Calculated properties

formula & symmetry & system & theory & remark & result & experiment \\
\hline
silicon (Si) & P21/m, No. 11 & substitutional aluminum atom (site 7 of 9), 1 of 36 replaced & M11-L & - & calculated width of the largest electronic gap close to E_F 0.993 eV; calculated ε(lowest unoccupied) − ε(highest occupied) 0.000 eV & undoped Si (diamond structure, Fd-3m): band gap 1.12 eV \\
CsSnSbBr6 & P312 & (11-20) surface, 11.2 Å film & DFT-PBEsol & - & calculated bandgap energy 2.24 eV & - \\
monoclinic indium vanadate & C2/m, No. 12 & sulfur-for-oxygen substitution (site 1 of 5), 1 of 32 replaced & DFT-HSE06 & - & unit-cell parameter a 10.42 Å; b-axis length 9.545 Å; c 7.106 Å; average distance from the dopant atom to the nearest neighboring atom 2.195 Å; ΔV_atom/V_atom 3.420 % & - \\
La5AgTe8 & I-4, No. 82 & - & DFT-HSE06 & - & calculated width of the largest electronic gap close to E_F 1.611 eV; calculated ε(lowest unoccupied) − ε(highest occupied) 1.611 eV & - \\
Y5IrZn4 & P4/mmm, No. 123 & (110) slab, 7.4 Å thick film & HSE12 & doubtful: it includes the strain energy of another functional's geometry & E_surf 1.20 J/m² & - \\
cubic magnesium silicide & - & tin-for-silicon substitution, 1 of 16 replaced & DD-RSH-CAM & - & calculated width of the largest electronic gap close to E_F 0.464 eV; calculated ε(lowest unoccupied) − ε(highest occupied) 0.464 eV & undoped Mg2Si (antifluorite, Fm-3m): band gap 0.77 eV (0 K) \\
V2NiCu & P4/mmm, No. 123 & - & DFT-r2SCAN & - & near-Fermi-level density of states (DOS, window half-width ≈ 0.2 eV) 0.884 states/eV per atom; mean Fermi speed 3.521 10⁵ m/s & - \\
SrGaAlSe4 & P4/nbm, No. 125 & (100) slab, 7.7 Å thick film & DFT-PBEsol & - & ionization potential (IP) 6.11 eV & - \\
Ta2W4PS9Se2 & P1 & far pair & rev-vdW-DF2 & doubtful: it includes the strain energy of another functional's geometry & defect–defect interaction energy (negative if attractive) -0.013 eV & - \\
cubic hafnium pyrovanadate & Pa-3, No. 205 & silver-for-vanadium substitution, 1 of 8 replaced & DFT-PBEsol & doubtful & calculated width of the largest electronic gap close to E_F 1.164 eV & - \\
Li2CdSiO4 & Pmn21, No. 31 & boron-for-silicon substitution, 1 of 4 replaced & SOGGA & - & total spin magnetic moment of the cell 1 μ_B; maximum site-projected spin moment 0.222 μ_B & - \\
Ta3NbN4O4 & C2 & - & SevenNet-l3i5 (machine-learned potential) & - & average volume per atom 13.4 Å3/atom & - \\